adsorbed Al(CH₃)₂ on Al/Rh-terminated RhAl(110) by r2SCAN+rVV10//rev-vdW-DF2 (remark: the same calculation in rev-vdW-DF2 missed its lab check) -> formation energy E_f with respect to solid aluminum and gaseous CH₄ and H₂ -0.23 eV
Hf(NH)Br2 adsorbed on Hf/N-terminated HfN(100) by r2SCAN+rVV10//rev-vdW-DF2 (remark: the same calculation in rev-vdW-DF2 missed its lab check) -> formation energy relative to Hf(s), HBr(g), NH₃(g) and H₂(g) -6.56 eV